When gaseous TaCl4(dmp) (name: tetrachloro(3-dimethylaminopropyl)tantalum) is calculated with G0W0@ωB97X-D3(BJ)//ωB97X-D3(BJ) (remark: not checked against measurements), the binding energy of occupied level 19, counted from the highest, with levels of like energy grouped is 19.5 eV, the binding energy of occupied level 20, counted from the highest, with levels of like energy grouped is 20.9 eV, the binding energy of occupied level 21, counted from the highest, with levels of like energy grouped is 22.5 eV, the binding energy of occupied level 22, counted from the highest, with levels of like energy grouped is 23.6 eV, the binding energy of occupied level 23, counted from the highest, with levels of like energy grouped is 24.2 eV and the binding energy of occupied level 24, counted from the highest, with levels of like energy grouped is 24.8 eV. When gaseous Mn(EtCp)2 (name: bis(ethylcyclopentadienyl)manganese) is calculated with G0W0@ωB97X-D3(BJ)//ωB97X-D3(BJ) (remark: not checked against measurements; a ground state's spin is unsure), the binding energy of occupied level 19, counted from the highest, with levels of like energy grouped is 15.7 eV, the binding energy of occupied level 20, counted from the highest, with levels of like energy grouped is 16.6 eV, the binding energy of occupied level 21, counted from the highest, with levels of like energy grouped is 17.4 eV, the binding energy of occupied level 22, counted from the highest, with levels of like energy grouped is 17.8 eV, the binding energy of occupied level 23, counted from the highest, with levels of like energy grouped is 20.3 eV and the binding energy of occupied level 24, counted from the highest, with levels of like energy grouped is 22.2 eV. We ran G0W0@ωB97X-D3(BJ)//ωB97X-D3(BJ) on gaseous FeCp(CO) (name: carbonyl(cyclopentadienyl)iron) (remark: not checked against measurements) and found that its binding energy of occupied level 19, counted from the highest, with levels of like energy grouped is 15.5 eV, its binding energy of occupied level 20, counted from the highest, with levels of like energy grouped is 17.5 eV, its binding energy of occupied level 21, counted from the highest, with levels of like energy grouped is 17.9 eV, its binding energy of occupied level 22, counted from the highest, with levels of like energy grouped is 18.7 eV, its binding energy of occupied level 23, counted from the highest, with levels of like energy grouped is 22.4 eV and its binding energy of occupied level 24, counted from the highest, with levels of like energy grouped is 26.8 eV. When gaseous CoCl2(SMe2) (name: dichloro(dimethyl sulfide)cobalt) is calculated with G0W0@ωB97X-D3(BJ)//ωB97X-D3(BJ) (remark: not checked against measurements), the binding energy of occupied level 19, counted from the highest, with levels of like energy grouped is 14.1 eV, the binding energy of occupied level 20, counted from the highest, with levels of like energy grouped is 14.2 eV, the binding energy of occupied level 21, counted from the highest, with levels of like energy grouped is 14.9 eV, the binding energy of occupied level 22, counted from the highest, with levels of like energy grouped is 15.2 eV, the binding energy of occupied level 23, counted from the highest, with levels of like energy grouped is 15.6 eV and the binding energy of occupied level 24, counted from the highest, with levels of like energy grouped is 15.9 eV. When gaseous Y(MeCp)2 (name: bis(methylcyclopentadienyl)yttrium) is calculated with G0W0@ωB97X-D3(BJ)//ωB97X-D3(BJ) (remark: not checked against measurements), the binding energy of occupied level 19, counted from the highest, with levels of like energy grouped is 31.3 eV. When gaseous In(NEtMe)2 (name: bis(ethylmethylamido)indium) is calculated with G0W0@ωB97X-D3(BJ)//ωB97X-D3(BJ) (remark: not checked against measurements), the binding energy of occupied level 19, counted from the highest, with levels of like energy grouped is 23.3 eV, the binding energy of occupied level 20, counted from the highest, with levels of like energy grouped is 23.6 eV, the binding energy of occupied level 21, counted from the highest, with levels of like energy grouped is 23.9 eV, the binding energy of occupied level 22, counted from the highest, with levels of like energy grouped is 23.9 eV and the binding energy of occupied level 23, counted from the highest, with levels of like energy grouped is 26.9 eV. When gaseous Pd(acac) (name: (acetylacetonato)palladium) is calculated with G0W0@ωB97X-D3(BJ)//ωB97X-D3(BJ) (remark: not checked against measurements), the binding energy of occupied level 19, counted from the highest, with levels of like energy grouped is 14.9 eV, the binding energy of occupied level 20, counted from the highest, with levels of like energy grouped is 15.9 eV, the binding energy of occupied level 21, counted from the highest, with levels of like energy grouped is 16.2 eV, the binding energy of occupied level 22, counted from the highest, with levels of like energy grouped is 17.3 eV, the binding energy of occupied level 23, counted from the highest, with levels of like energy grouped is 19.1 eV and the binding energy of occupied level 24, counted from the highest, with levels of like energy grouped is 22.3 eV. When gaseous Ru(O2CH)3 (name: tris(formato)ruthenium) is calculated with G0W0@ωB97X-D3(BJ)//ωB97X-D3(BJ) (remark: not checked against measurements), the binding energy of occupied level 19, counted from the highest, with levels of like energy grouped is 34.1 eV. When gaseous SiF2(NHtBu) (name: (tert-butylamido)difluorosilicon) is calculated with G0W0@ωB97X-D3(BJ)//ωB97X-D3(BJ) (remark: not checked against measurements), the binding energy of occupied level 19, counted from the highest, with levels of like energy grouped is 17.0 eV, the binding energy of occupied level 20, counted from the highest, with levels of like energy grouped is 17.1 eV, the binding energy of occupied level 21, counted from the highest, with levels of like energy grouped is 17.3 eV, the binding energy of occupied level 22, counted from the highest, with levels of like energy grouped is 18.7 eV, the binding energy of occupied level 23, counted from the highest, with levels of like energy grouped is 19.4 eV and the binding energy of occupied level 24, counted from the highest, with levels of like energy grouped is 22.8 eV. We ran G0W0@ωB97X-D3(BJ)//ωB97X-D3(BJ) on gaseous RuCp(SiH3)(CO) (name: carbonyl(cyclopentadienyl)(silyl)ruthenium) (remark: not checked against measurements) and found that its binding energy of occupied level 19, counted from the highest, with levels of like energy grouped is 27.3 eV and its binding energy of occupied level 20, counted from the highest, with levels of like energy grouped is 33.6 eV. When gaseous RhCp(SMe2) (name: (cyclopentadienyl)(dimethyl sulfide)rhodium) is calculated with G0W0@ωB97X-D3(BJ)//ωB97X-D3(BJ) (remark: not checked against measurements; a ground state's spin is unsure), the binding energy of occupied level 19, counted from the highest, with levels of like energy grouped is 14.7 eV, the binding energy of occupied level 20, counted from the highest, with levels of like energy grouped is 15.1 eV, the binding energy of occupied level 21, counted from the highest, with levels of like energy grouped is 15.7 eV, the binding energy of occupied level 22, counted from the highest, with levels of like energy grouped is 17.0 eV, the binding energy of occupied level 23, counted from the highest, with levels of like energy grouped is 17.4 eV and the binding energy of occupied level 24, counted from the highest, with levels of like energy grouped is 20.1 eV. When gaseous WF3Cl2 (name: dichlorotrifluorotungsten) is calculated with G0W0@ωB97X-D3(BJ)//ωB97X-D3(BJ) (remark: not checked against measurements), the binding energy of occupied level 19, counted from the highest, with levels of like energy grouped is 36.1 eV and the binding energy of occupied level 20, counted from the highest, with levels of like energy grouped is 37.6 eV. When gaseous NbPhF4 (name: tetrafluoro(phenyl)niobium) is calculated with G0W0@ωB97X-D3(BJ)//ωB97X-D3(BJ) (remark: not checked against measurements), the binding energy of occupied level 19, counted from the highest, with levels of like energy grouped is 17.7 eV, the binding energy of occupied level 20, counted from the highest, with levels of like energy grouped is 20.0 eV, the binding energy of occupied level 21, counted from the highest, with levels of like energy grouped is 24.0 eV, the binding energy of occupied level 22, counted from the highest, with levels of like energy grouped is 26.8 eV, the binding energy of occupied level 23, counted from the highest, with levels of like energy grouped is 35.4 eV and the binding energy of occupied level 24, counted from the highest, with levels of like energy grouped is 36.4 eV. We ran G0W0@ωB97X-D3(BJ)//ωB97X-D3(BJ) on gaseous Y(NH2)(OiPr)2 (name: amidodiisopropoxoyttrium) (remark: not checked against measurements) and found that its binding energy of occupied level 19, counted from the highest, with levels of like energy grouped is 32.4 eV. When gaseous CoCl2(PMe3) (name: dichloro(trimethylphosphine)cobalt) is calculated with G0W0@ωB97X-D3(BJ)//ωB97X-D3(BJ) (remark: not checked against measurements), the binding energy of occupied level 19, counted from the highest, with levels of like energy grouped is 13.0 eV, the binding energy of occupied level 20, counted from the highest, with levels of like energy grouped is 13.7 eV, the binding energy of occupied level 21, counted from the highest, with levels of like energy grouped is 13.8 eV, the binding energy of occupied level 22, counted from the highest, with levels of like energy grouped is 14.3 eV, the binding energy of occupied level 23, counted from the highest, with levels of like energy grouped is 14.4 eV and the binding energy of occupied level 24, counted from the highest, with levels of like energy grouped is 14.7 eV. When gaseous Co(CO)(NO)(N2) (name: carbonyl(dinitrogen)(nitrosyl)cobalt) is calculated with G0W0@ωB97X-D3(BJ)//ωB97X-D3(BJ) (remark: not checked against measurements; spin-contaminated), the binding energy of occupied level 19, counted from the highest, with levels of like energy grouped is 20.4 eV, the binding energy of occupied level 20, counted from the highest, with levels of like energy grouped is 20.5 eV, the binding energy of occupied level 21, counted from the highest, with levels of like energy grouped is 22.0 eV, the binding energy of occupied level 22, counted from the highest, with levels of like energy grouped is 34.2 eV, the binding energy of occupied level 23, counted from the highest, with levels of like energy grouped is 35.2 eV and the binding energy of occupied level 24, counted from the highest, with levels of like energy grouped is 35.6 eV.